Compound	Functional	Result
Zr in STF-type silica with 0 Ge	the DFT code (rVV10)	binding of H2O 95.7 kJ/mol; binding of CH3CN 121 kJ/mol; density 1.74 g/cm³; largest sphere that passes 4.7 Å
SiGeO$_{4}$ cancrinite framework with 12 CF$_{2}$ units in bridging positions	r²SCAN-D4	binding of H2O 35.9 kJ/mol; density 2.64 g/cm³